DFT results

Compound, Symmetry, Method, P type limit above valence band [eV], N type limit below conduction band [eV]
MgGeSb2, I-42d, r²SCAN+rVV10 with HSE06 band edges, -0.10, 0.12
Sr2MgSb2, Cmc21, r²SCAN+rVV10 with HSE06 band edges, 0.12, -0.33